DFT results

MoSi2-type Cr<sub>2</sub>Al, under uniaxial strain of +2% in the [100] direction by PET-MAD-S 1.6 (machine-learned potential) -> mean atomic volume 12.5 Å³/atom
AsCl<sub>5</sub> (arsenic pentachloride) in P6<sub>3</sub>/mmc, no. 194, at the lattice parameters of SbCl<sub>5</sub> by PBE0 -> theoretical energy band gap 3.64 eV
VSn<sub>3</sub>S<sub>7</sub>Se in P3m1, no. 156, (0001) biaxial strain, ε = -3% by HSE06+D3(BJ) -> magnetization M 0.09 Bohr magnetons per atom
Ni<sub>4</sub>BGe in P4/mmm, no. 123, at the lattice parameters of Ni<sub>4</sub>BSi by WC -> DOS near E<sub>F</sub> (about ±0.2 eV) 0.324 states/eV per atom
YScInN<sub>3</sub> in Imm2, no. 44, under uniaxial strain of -1.5% in the [001] direction by MS2 -> total energy per atom referenced to zero strain 2.879 meV per atom, uniaxial stress σ (positive in tension) -4.463 GPa
C<sub>2</sub>H<sub>3</sub>CuClN in P2<sub>1</sub>/m, no. 11, at the lattice parameters of C<sub>2</sub>H<sub>3</sub>AuClN by HSE06+BSE -> binding energy of the first direct exciton 1.813 eV, lowest dipole-allowed exciton energy 2.654 eV, photon energy at which the absorption coefficient reaches 10 μm⁻¹ 2.638 eV, power reflection coefficient at 589 nm 10.78 %, RI at 589 nm 1.978
ZrTiPd<sub>2</sub>Si<sub>2</sub> in R3m, no. 160 by GGA-PBEsol -> formation energy per atom -0.75 eV/atom
Al<sub>4</sub>GaN<sub>4</sub>As in I-4m2, no. 119, under uniaxial strain of +1.5% in the [001] direction by PET-MAD-S 1.6 (machine-learned potential) -> mean atomic volume 12.5 Å³/atom
Ga<sub>2</sub>Al<sub>2</sub>As<sub>3</sub>Sb in R3m, no. 160 by PET-MAD-S 1.6 (machine-learned potential) -> elastic stiffness c44 32.60 GPa, Hill-averaged Poisson ratio 0.252, hardness (Vickers, empirical estimate) 5.455 GPa, aggregate compressional wave velocity V<sub>P</sub> 4.875 km/s, transverse acoustic velocity v<sub>T</sub> in polycrystalline form 2.807 km/s, Debye temperature from elastic constants 319.8 K
Y5Mo2O12 in C2/m by HSE -> maximum local spin moment 0.342 Bohr magnetons
InAl2N2Sb in P3m1 by PET-OMAD-S (machine-learned potential) -> formation energy per atom -0.22 eV/atom
AcCd<sub>2</sub>BiO<sub>6</sub> in R3, no. 146, R3 chemical order, 62% hetero-pairs by HSE -> mean atomic volume 14.9 Å³/atom
La<sub>2</sub>CoCrO<sub>6</sub> in R-3, no. 148 by SevenNet-l3i5 (machine-learned potential) -> mean atomic volume 12.2 Å³/atom
Zr<sub>2</sub>Ir<sub>2</sub>Zn in P4/mbm, no. 127 by DFT-LDA (remark: doubtful: it includes the strain energy of another functional's geometry) -> formation energy per atom -0.56 eV/atom
Y<sub>3</sub>Pd<sub>3</sub>CdPb<sub>2</sub> in Amm2, no. 38, at the lattice parameters of Y<sub>3</sub>Pd<sub>3</sub>Zn<sub>2</sub>Cd by r²SCAN -> mean nearest-neighbor separation 2.805 Å, average of the 12 shortest interatomic distances from the Pb site 3.087 Å
Nb<sub>2</sub>VSiGe<sub>5</sub> in C2, no. 5 by HSE -> formation energy per atom -0.35 eV/atom